Simulation summary

| Compound | Symmetry | Functional | Remark | Result |
|---|---|---|---|---|
| CuAgZnSiS4 | I-4 | LDA | - | conduction-band effective mass 0.18 m₀ |
| GaCo2Zn | Fm-3m | r²SCAN | - | average DOS within approximately ±0.2 eV of the Fermi level 0.434 states/eV per atom; average band velocity magnitude at EF 4.768 10⁵ m/s |
| ordered Cs1.5Rb0.5AuAs0.5P0.5 | Pm | PBEsol | without LO-TO splitting | highest phonon wavenumber at q = 0 (without LO–TO splitting) 295 cm-1 |
| Au2IrCd3 | P4/mmm | r2SCAN+D3(BJ)-ATM | - | average volume per atom 17.8 Å³/atom |